Computed values

Calculations on Mn on Ga's site next to Zn on Ga's site in wurtzite GaN (P63mc) (charge 0, spin 3/2, about Cs symmetry, nucleus: Ga with 4 N at 1.93 to 1.97 Å, 3.17 Å from the atom with the most spin, mean of 2 alike) with HSE06 yield a ⁶⁹Ga quadrupole coupling constant of 11.4 MHz, an electric field gradient asymmetry parameter of 0.67, an atomic spin population (Voronoi partitioning) of 0.011 electrons, a l = 0 projected spin population in the atom's PAW sphere of 0.005 electrons, a p-orbital spin population in the atom's PAW sphere of 0.009 electrons and a d-orbital spin population in the atom's PAW sphere of -0.001 electrons.

Calculations on the Zr_Ga–Zn_Ga pair in beta-Ga2O3 (C2/m) (charge +1, spin 1/2, on the Ga site with 4 O at a mean 1.84 Å and the Ga site with 6 O at a mean 2.00 Å, about C1 symmetry, nucleus: Ga with 4 O at 1.83 to 1.88 Å, 3.25 Å from the atom with the most spin) with DD-PBE0 on HSE06 geometries yield a ⁶⁹Ga quadrupole coupling constant of 20.6 MHz and an atomic spin population (Voronoi partitioning) of -0.003 electrons.